Simulation summary

r2SCAN+rVV10 predicts that the reaction SiH2Cl2(g) → SiH2Cl* + Cl* (dissociative adsorption; the two halves go to the two atoms of one dimer) at whichever two nearby dimer atoms give the lowest path (bare Si and bare Si) on clean Si(001)-2x1 (2.36 nm² surface cell) has a length of the newly formed Si-Si bond in the product of 2.33 Å and a formed Cl-Si bond length in the final state (FS) of 2.08 Å.